Calculated properties

PET-OMat-S (machine-learned potential) run on orthorhombic As2Ga4PSb [Amm2] finished: lowest zone-center optical phonon frequency (negative if imaginary) = 43.80 cm-1
DFT (PBE) run on CdPtCl6 [R-3] finished: lowest zone-center optical phonon frequency (negative if imaginary) = 68.09 cm-1
DFT (PBE) run on Sb2Te3, atomically thin sheet finished: lowest zone-center optical phonon frequency (negative if imaginary) = 44.39 cm-1
PET-MAD-S 1.6 (machine-learned potential) run on hexagonal copper gallium tin nitride (CuGa2SnN4) [P-6m2] finished: lowest zone-center optical phonon frequency (negative if imaginary) = 42.05 cm-1
PET-OMat-S (machine-learned potential) run on orthorhombic tin tungsten rhenium sulfide (Sn2WReS8) [Pmm2] finished: lowest zone-center optical phonon frequency (negative if imaginary) = 33.57 cm-1
PET-OMat-S (machine-learned potential) run on trigonal B2C2InNa [P-3m1] finished: lowest zone-center optical phonon frequency (negative if imaginary) = -66.48 cm-1
PET-MAD-S 1.6 (machine-learned potential) run on rhombohedral CGeTiW [R3m] finished: lowest zone-center optical phonon frequency (negative if imaginary) = 96.08 cm-1
PBE+D3 run on rhombohedral BaCaCl2F2 [R3m] finished: lowest zone-center optical phonon frequency (negative if imaginary) = 31.36 cm-1